DFT results

We ran DFT-PBEsol on CuLiPt2 [R-3m] and found that its ρ(300 K) is 4.6 micro-ohm cm.
We ran DFT-r2SCAN on Cd2Yb [P6/mmm] and found that its ρ(300 K) is 22.3 micro-ohm cm.
We ran DFT-r2SCAN on L12 Rh3Th and found that its ρ(300 K) is 12.6 micro-ohm cm. As measured, it has a resistivity of 33.1 μΩ cm (AuCu3 type, polycrystal, 300 K, residual resistivity subtracted; about 2% off stoichiometry, Rh-poor).
We ran DFT-PBEsol on CInNb2 MAX phase [P63/mmc] and found that its ρ(300 K) is 20.2 micro-ohm cm.
We ran DFT-PBEsol on Ni3InSnS2 [R-3m] and found that its ρ(300 K) is 26.6 micro-ohm cm.
When CeIrPN [P4/nmm] is calculated with DFT-r2SCAN, the ρ(300 K) is 48.9 micro-ohm cm.
When B4NbZr [P6/mmm] is calculated with DFT-PBEsol, the ρ(300 K) is 5.9 micro-ohm cm.
We ran DFT-r2SCAN on IrLu2Pd [Fm-3m] and found that its ρ(300 K) is 5.8 micro-ohm cm.
We ran DFT-PBEsol on CZr3 [P63/mmc] and found that its ρ(300 K) is 36.4 micro-ohm cm.
When HgNaPd3S2 [R-3m] is calculated with DFT-PBEsol, the ρ(300 K) is 10.8 micro-ohm cm.
We ran DFT-PBEsol on Ti2ZnN [P63/mmc] and found that its ρ(300 K) is 31.6 micro-ohm cm.
When A15 AuZr3 [Pm-3n] is calculated with DFT-PBEsol, the ρ(300 K) is 47.1 micro-ohm cm.
We ran DFT-r2SCAN on La2Ni2I [P21/m] and found that its ρ(300 K) is 149.2 micro-ohm cm.
We ran DFT-r2SCAN on H3LaRh [Pm-3m] and found that its ρ(300 K) is 18.1 micro-ohm cm.
We ran DFT-PBEsol on blue gold (AuIn2) and found that its ρ(300 K) is 7.7 micro-ohm cm. When it is measured, the resistivity is 6.3 μΩ cm (273 K).
We ran DFT-PBEsol on YIrP [I41md] and found that its ρ(300 K) is 70.1 micro-ohm cm.
We ran DFT-PBEsol on InTi [P4/mmm] and found that its ρ(300 K) is 16.5 micro-ohm cm.
When In4LaYb [P-6m2] is calculated with DFT-PBEsol, the ρ(300 K) is 50.9 micro-ohm cm.
We ran DFT-r2SCAN on Hf2Hg [I4/mmm] and found that its ρ(300 K) is 51.3 micro-ohm cm.
We ran DFT-PBEsol on CuSi3Th2 [P-6m2] and found that its ρ(300 K) is 14.7 micro-ohm cm.
When Co2HfSi2 [I4/mmm] is calculated with DFT-r2SCAN, the ρ(300 K) is 12.5 micro-ohm cm.
We ran DFT-PBEsol on CaNi2P2 [I4/mmm] and found that its ρ(300 K) is 12.4 micro-ohm cm.
We ran DFT-r2SCAN on AlSc2Tc [Fm-3m] and found that its ρ(300 K) is 14.9 micro-ohm cm.
We ran DFT-PBEsol on rock-salt ZrC [Fm-3m] and found that its ρ(300 K) is 16.1 micro-ohm cm. When ZrC (Fm-3m) is measured, the resistivity is 42 μΩ cm (298 K).